Simulation summary

With r²SCAN, we obtain for an In atom (bonded to 4 O; 2.91 Å from the defect) at interstitial H (charge -1; as H on metal; nearest metals Ga at 1.8 Å, Zn at 1.8 Å, Zn at 2.8 Å, In at 2.9 Å and Ga at 3.1 Å) in amorphous In-Ga-Zn-O (In:Ga:Zn = 1:3:2) (remark: such values missed their lab check, which had only other elements; a learned potential made the glass; usually not the lowest form at this charge) a C_Q(¹¹⁵In) of -214 MHz and an asymmetry parameter of the nuclear quadrupole interaction of 0.44.
Calculations on an O atom (bonded to 3 Ga at 1.89 to 1.93 Å; 3.0 Å from the defect's centre; 1.4 Å into the β-Ga2O3 from the interface) at interstitial H (charge -1; 1.1 Å into the β-Ga2O3 from the interface) in a stack of amorphous-SiO2/β-Ga2O3(-201) stack with HSE06 (remark: one small model of the interface; includes a wider rearrangement of the stack; a lower structure may be missing) yield an oxygen partial atomic charge (IAO scheme, ground state) of -0.78 e.
Calculations on the first transition state in the aqueous cleavage of the Si-H bond of Si(SiH3)3-H (a cluster model of silicon) by F⁻ (no further explicit waters, etchant at 1 mol/L, associative path; at this point: Si-F forms) with B3LYP-D4/C-PCM (remark: the vibrations don't confirm a saddle) yield a silicon–hydrogen separation along the bond to the leaving group of 1.488 Å, an incipient Si–F bond length of 2.489 Å and an angle between the forming bond and the leaving-group bond of 82 degrees.
With HSE06, we obtain for Mg_Si-Si_C in 4H-silicon carbide (in its lowest form at each charge) (remark: not checked against measurements) a relaxation volume in charge state -1 with the Fermi level at the valence band maximum of 20.1 Å^3, a relaxation volume (charge state -1, electron reservoir at the CBM) of 19.7 Å^3, a change in formation energy per unit tensile biaxial strain in the (001) plane for charge state -1 with the Fermi level at the valence band maximum of -667 meV/% and a ∂E_form/∂ε for [100] uniaxial loading with free lateral relaxation, tensile strain positive, charge -1, Fermi energy at the VBM of -264 meV/%.
With r2SCAN+rVV10, we obtain for the reaction O-H* + Al(acac)3 → O-Al(acac)2* + Hacac (first ligand exchange) on hydroxylated α-Al2O3(0001), with 15.3 bridging OH per nm² (1.37 nm² cell) (remark: not checked against measurements; a bond of the adsorbed molecule has already changed; includes a rearrangement of the surface) an adsorption energy prior to reaction (negative values indicate binding) of -1.48 eV.
Calculations on SiH4 on EtCp-covered Co/Si-terminated CoSi(100) (1.9 EtCp per nm²) (1.56 nm² cell) with r2SCAN+rVV10//rev-vdW-DF2 (remark: the same calculation in rev-vdW-DF2 missed its lab check on clean surfaces; it may split as it lands; the slab's lower magnetic state isn't used) yield an adsorption energy, with more negative values meaning stronger binding of -1.38 eV.
With binary-encounter-Bethe (BEB) theory on G0W0 levels//ωB97X-D3(BJ), we obtain for gaseous LaCp (name: (cyclopentadienyl)lanthanum) (remark: not checked against measurements; a ground state's spin is unsure; spin-contaminated) an electron collisional ionisation rate coefficient in a Maxwellian plasma with kT_e = 2 eV of 8.3e-15 m³/s, an electron collisional ionisation rate coefficient in a Maxwellian plasma with kT_e = 3 eV of 2.7e-14 m³/s, an electron collisional ionisation rate coefficient in a Maxwellian plasma with kT_e = 5 eV of 8.1e-14 m³/s and an electron collisional ionisation rate coefficient in a Maxwellian plasma with kT_e = 10 eV of 2.4e-13 m³/s.
Calculations on polar orthorhombic (Pca21) ZrO2 with La on 12.5% of the cation sites and W on 6.25% of the cation sites (stress-free, one quasi-random Zr26La4W2O64 cell) with r²SCAN (remark: not checked against measurements) yield a tr(ε∞)/3 of 5.02.
Calculations on an O atom (neighbours Ga at 1.86 Å (which has 4 O), In at 2.14 Å (6 O), Zn at 2.15 Å (5 O), In at 2.17 Å (6 O)) in amorphous In-Ga-Zn-O (In:Ga:Zn = 3:1:1) (defect-free, quenched sample 8, 1 eV broadening, energy scale calibrated to ZnO's measured peak) with r2SCAN with half a core hole (remark: such values missed their lab check; a learned potential made the glass) yield an oxygen K-edge photoabsorption onset (defined by σ reaching 0.25 Mb) of 532.57 eV, an E_centroid (O K-edge XAS, 528–548 eV) of 538.74 eV, a position of the 1st of 2 absorption peaks at the O K edge of 536.1 eV and an O K-edge XAS peak position (peak 2 of 2) of 539.2 eV.
With binary-encounter-Bethe (BEB) theory on G0W0 levels//ωB97X-D3(BJ), we obtain for gaseous PbOF (name: fluorooxolead) (remark: not checked against measurements; too low, as an outer core shell is left out) a total electron-impact ionization cross section Q_ion(100 eV) of 6.57 Å², a total electron-impact ionization cross section Q_ion(200 eV) of 5.50 Å², a total electron-impact ionization cross section Q_ion(500 eV) of 3.39 Å² and a total electron-impact ionization cross section Q_ion(1000 eV) of 2.09 Å².
With HSE06 on r2SCAN+rVV10 geometries, we obtain for antipolar orthorhombic (Pbca) HfO2 with Y on 6.25% of the cation sites and W on 3.12% of the cation sites (stress-free, one quasi-random Hf29Y2WO64 cell) (remark: not checked against measurements) a highest occupied state relative to that of the ferroelectric Pca2_1 phase (anion alignment) of -0.13 eV and a lowest unoccupied level relative to that of the polar Pca21 phase, aligned at the anions of -0.06 eV.
With r2SCAN ΔSCF on r2SCAN+rVV10 geometries, we obtain for a surface Hf atom (bonded to 6 O; 0.8 Å below the adsorbate-free surface's top heavy atom) beside intact adsorbed RuCp2 on bare, unpassivated (001) surface of the monoclinic polymorph of HfO2 (coverage 0.95 per nm²) (remark: its lab check passed, but had no case like this; the surface is metastable, as it has a lower form; a bond of the surface opens; less sure for a transition metal in a compound) an EB(Hf 4f7/2) − EB(substrate Hf 4f7/2) of -0.25 eV, a Hf 4f7/2 initial-state shift vs. the substrate line of -0.35 eV and a final-state (screening) contribution to the Hf 4f7/2 binding energy shift from the substrate line of 0.10 eV.
Calculations on an O atom (neighbours Ga at 1.88 Å (which has 4 O), Ga at 1.93 Å (4 O), In at 2.12 Å (6 O); 2.1 Å from the defect) at an O vacancy (charge +2; the missing O was bonded to 3 In and 1 Ga; nearest metals Ga at 2.3 Å, In at 2.3 Å, In at 2.4 Å, In at 2.7 Å and Ga at 2.9 Å) in amorphous InGaO_x (In/Ga = 1/2) with r2SCAN with a full core hole (remark: such values missed their lab check; a learned potential made the glass) yield a shift in the O K-edge absorption threshold with respect to the same atom without the defect of -0.23 eV and an O K-edge XAS centroid shift vs. the same atom in the defect-free structure of -0.25 eV.
With r²SCAN, we obtain for an O atom (bonded to 4 Zn; 2.91 Å from the defect) at an O vacancy holding two H (charge 0; as two H on metals; the missing O was bonded to 1 Ga and 3 Zn; nearest metals Ga at 1.6 Å, Zn at 2.1 Å, Zn at 2.2 Å, Zn at 2.7 Å and Zn at 3.4 Å) in amorphous In-Ga-Zn oxide (In:Ga:Zn = 1:3:6) (remark: such values missed their lab check; a learned potential made the glass) a C_Q(¹⁷O) of -1.30 MHz and an asymmetry parameter of the nuclear quadrupole interaction of 0.45.
With RPBE//rev-vdW-DF2, we obtain for the splitting of surface-bound AlI3 into surface-bound AlI2 and I on the Al/Rh-terminated (110) face of RhAl already carrying 15.8 adsorbed aluminum atoms per square nanometer (1.01 nm² cell) (remark: the surface itself rearranges) an activation energy from the adsorbed reactant of 0.12 eV and an ETS relative to the gas-phase reactant of -1.22 eV.
With r2SCAN+rVV10 on r2SCAN geometries, we obtain for cleavage fracture on (001) planes in bismuth oxyselenide (I4/mmm) (anti-ThCr2Si2-type structure, cut between atomic planes 1.81 Å apart, with Se outermost on one side and Bi on the other) (remark: not checked against measurements) an ideal cleavage strength (rigid separation, estimated at the opening where the r2SCAN stress peaks) of 15.9 GPa.